First-principles data

## SnSiGe2O8 (P2/m)
PET-MAD-S 1.6 (machine-learned potential) results
remark: without LO-TO splitting
highest Γ-point phonon frequency: 872 cm-1

## FeTe, sheet
MACE-MPA-0 (machine-learned potential) results
remark: without LO-TO splitting
highest Γ-point phonon frequency: 248 cm-1

## Sn2BiNbO6 (Pmm2)
MACE-MPA-0 (machine-learned potential) results
remark: without LO-TO splitting
highest Γ-point phonon frequency: 879 cm-1

## half-Heusler YPdBi
BLYP results
remark: without LO-TO splitting
highest Γ-point phonon frequency: 138 cm-1

## PbZnS2 (P3m1)
MACE-MPA-0 (machine-learned potential) results
remark: without LO-TO splitting
highest Γ-point phonon frequency: 275 cm-1

## CuZnS2 (P3m1), (0001) plane strained biaxially by +1%
GGA-PBEsol results
remark: without LO-TO splitting
highest Γ-point phonon frequency: 325 cm-1

## YAlO3 (R-3c)
DFT-LDA results
remark: without LO-TO splitting
highest Γ-point phonon frequency: 782 cm-1

## NaBiS2 (R-3m)
MACE-MPA-0 (machine-learned potential) results
remark: without LO-TO splitting
highest Γ-point phonon frequency: 246 cm-1

## Mg2HgSn2S5 (I4/mmm)
SevenNet-0 (machine-learned potential) results
remark: without LO-TO splitting
highest Γ-point phonon frequency: 302 cm-1

## InGaPSb (P3m1), at 3 GPa
GGA-PBEsol results
remark: without LO-TO splitting
highest Γ-point phonon frequency: 349 cm-1

## InAlAsSb (R3m)
PET-OMAD-S (machine-learned potential) results
remark: without LO-TO splitting
highest Γ-point phonon frequency: 339 cm-1

## AuAlTe2 (P-3m1)
GGA-PBEsol results
remark: without LO-TO splitting
highest Γ-point phonon frequency: 229 cm-1